{"formula": "glassy InGaZnO4", "case": "O atom (bonded to 1 Ga and 2 Zn; 2.82 Å from the defect) at interstitial H (charge -1; as H on metal; nearest metals In at 1.8 Å, Zn at 2.0 Å, Ga at 2.9 Å, Ga at 3.0 Å and Ga at 3.2 Å)", "xc": "HSE06 on r2SCAN geometries", "remark": "such values missed their lab check; a learned potential made the glass; usually not the lowest form at this charge; includes a lasting rearrangement of the glass", "¹⁷O quadrupole coupling constant (C_Q) [MHz]": 3.80}